Computed values

Compound & System & Functional & Remark & Thermochemical threshold energy at 0 K [eV] \\
\hline
the gas-phase dissociative ionization e⁻ + HfBr(NMe2) → HfBr⁺ + NMe2 + 2 e⁻ & - & PBE0-D3(BJ)//ωB97X-D3(BJ) & not checked against measurements; the spin-orbit correction may lower a closed shell slightly too much & 10.93 \\
gas-phase dissociative electron attachment e⁻ + AlCl2(hfac) → AlCl2 + hfac⁻ & hfac: hexafluoroacetylacetonato & ωB97M-V//ωB97X-D3(BJ) & not checked against measurements & 1.95 \\
gas-phase dissociative ionization e⁻ + SiMe3(NC4H8) → SiMe2(NC4H8) + CH3⁺ + 2 e⁻ & ligand: pyrrolidino & PBE0-D3(BJ)//ωB97X-D3(BJ) & not checked against measurements & 13.70 \\
gas-phase dissociative ionization e⁻ + GeMe3(NHtBu) → GeMe2(NHtBu)⁺ + CH3 + 2 e⁻ & - & B2GP-PLYP-D3(BJ)//ωB97X-D3(BJ) & not checked against measurements & 8.86 \\
gas-phase dissociative ionization e⁻ + S(OH)(OiPr) → S(OiPr) + OH⁺ + 2 e⁻ & - & ωB97M-V//ωB97X-D3(BJ) & not checked against measurements & 16.09 \\
electron-attachment-induced cleavage of vapor-phase CF3SF5 into neutral SF5CF2 and the atomic fluorine anion & parent molecule: trifluoromethylsulfur pentafluoride & B2GP-PLYP-D3(BJ)//ωB97X-D3(BJ) & not checked against measurements & 1.76 \\
gas-phase dissociative ionization e⁻ + NiCl2(NCMe) → NiCl(NCMe) + Cl⁺ + 2 e⁻ & NCMe: acetonitrile & ωB97M-V//ωB97X-D3(BJ) & not checked against measurements; the double hybrid and the other functionals disagree & 15.94 \\
electron-attachment-induced fragmentation of vapor-phase SnH2Br2 into SnHBr2⁻ and neutral H & - & PBE0-D3(BJ)//ωB97X-D3(BJ) & not checked against measurements & -0.37 \\